Computed values

GGA-PBEsol predicts that In6PtSr2 (space group P-3m1) has a bulk modulus B0 of 54 GPa.

GGA-PBEsol predicts that the V_Zr^{×} defect in Fe4ZrCaSi4 (space group P4/mmm) (40 atoms per supercell) (remark: doubtful) has a DOS within ~0.4 eV of EF of 0.951 states/eV per atom and a net spin magnetic moment per cell of 6.161 μB.

HSEsol gives a PtSrAs(11-20) slab (space group P-6m2) (film 8.5 angstroms in thickness) (remark: doubtful: it includes the strain energy of another functional's geometry) a specific surface energy of 1.07 J m⁻².

HSE gives a Hg2Cd2MgS5(1 0 0) slab (space group I-4m2) (film 4.1 angstroms in thickness) a conduction band minimum below the vacuum level of 3.69 eV.

DFT-LDA gives a SnGe3Se3Te(11-20) slab (space group R3m) (film 10.1 angstroms in thickness) a conduction band minimum below the vacuum level of 4.38 eV.

GGA-PBEsol predicts that Sr2Ni5PdSn (space group Cm) has a bulk modulus B0 of 94 GPa.

r²SCAN+D3(BJ) predicts that Ta substituting for V in 1T-VTe2 (space group P-3m1) (1 in 9) has a DOS within ~0.4 eV of EF of 0.617 states/eV per atom, an electron spin polarization in an energy window around EF of 62.79 % and a max. atomic spin moment ms of 1.732 μB.

r²SCAN+D3(BJ) gives In4PAs2Sb (space group I-42m) (remark: doubtful: the gap is so narrow that the bands may be inverted) a me* of 0.02 m_e.

GGA-PBEsol predicts that a ZnCuHfMg(1 1 0) slab (space group F-43m) (film 9.0 angstroms in thickness) has a calculated VBM–CBM gap of 0.00 eV.

WC gives a Mg4Ca3(1 0 1) slab (space group I4/mmm) (film 3.7 angstroms in thickness) a DOS within ~0.2 eV of EF of 0.807 states/eV per atom.

SOGGA predicts that a Cu3ScY2(1 0 1) slab (space group P4/mmm) (film 15.9 angstroms in thickness) has an electron work function of 3.38 eV.

PET-OMat-S (machine-learned potential) gives Pd2LaMg2 (space group I4/mmm) a ΔHf of -0.66 eV per atom.

HSE gives La2FeGe4 (space group Amm2) a DOS within ~0.4 eV of EF of 0.288 states/eV per atom, an electron spin polarization in an energy window around EF of -7.14 % and a max. atomic spin moment ms of 2.653 μB.

optPBE-vdW predicts that Pb3TeSeBr2 (space group P-1) (remark: doubtful) has a mh* (harmonic average over directions) of 0.449 m_e.

r²SCAN+SOC gives Ta4NbMo2 (space group Cmmm) a volume per atom of 17.8 Å^3/atom.

GGA-PBEsol predicts that the Zn_Br^{×} defect in a sheet of ZnBr2 (36 atoms per supercell) has a calculated widest DOS gap near the Fermi level EF of 1.786 eV and a calculated E_gap (HOMO-LUMO) of 0.456 eV.

MGGAC predicts that Ru substituting for In in In2S3 (space group R-3c) (1 in 12) has a net spin magnetic moment per cell of 1 μB and a max. atomic spin moment ms of 0.795 μB.

GGA-PBEsol gives Zn2Ag2TeO6 (space group C2/m) a calculated VBM–CBM gap of 0.56 eV.

r²SCAN+D3(BJ)-ATM gives an AlCuPd2(1 0 0) slab (space group I4/mmm) (film 10.0 angstroms in thickness) an electron work function of 4.59 eV.

GGA-PBEsol gives a Sn2CuAu2Ni(1 0 0) slab (space group Immm) (film 7.9 angstroms in thickness) a specific surface energy of 1.01 J m⁻².

HSE gives Bi substituting for Se in CuGePSe (space group R3m) (1 in 13) (remark: doubtful: it includes the strain energy of another functional's geometry) a ΔE_sub of 2.57 eV.

DFT-LDA gives a (001)-oriented film of NaP (roughly 10 angstroms thick) a conduction band minimum below the vacuum level of 1.79 eV.

HSE predicts that Cd2Re5MnGe4 (space group Cmmm) (remark: not the ground state) has a volume per atom of 17.9 Å^3/atom.

HSE predicts that Rh2As2TeSe (space group P21) has a bulk modulus B0 of 142 GPa.

GGA-PBEsol gives Ir substituting for Sn in CaSnO3 (space group R-3) (1 in 8) a net spin magnetic moment per cell of 1 μB and a max. atomic spin moment ms of 0.525 μB.

HSE predicts that Al6Cu5Ni (space group Cmmm) has a DOS within ~0.4 eV of EF of 0.166 states/eV per atom.

GGA-PBEsol gives an Al2GaN3(0 1 0) slab (space group Cc) (film 4.7 angstroms in thickness) a conduction band minimum below the vacuum level of 3.84 eV.

HSE predicts that a ZnHf2C(0 0 1) slab (space group Cmcm) (film 6.7 angstroms in thickness) has an electron work function of 4.01 eV.

BLYP predicts that neutral antisite Al on the Bi sublattice in AlBiO$_4$ (space group Cmmm) (24-atom cell, from the pure elements) (remark: doubtful: it includes the strain energy of another functional's geometry) has a formation enthalpy of -4.14 eV.

r²SCAN+SOC gives a neutral Au vacancy in Zr3Pt2AuAl3 (space group P31m) (54-atom cell, from the pure elements) (remark: doubtful: it includes the strain energy of another functional's geometry) a formation enthalpy of 2.90 eV.

BEEF-vdW gives Zr3Pd3Zn2Al (space group Cm) a DOS within ~0.4 eV of EF of 0.718 states/eV per atom.

HSE gives Cr8Mn3Si5 (space group Pm-3m) a calculated VBM–CBM gap of 0.00 eV.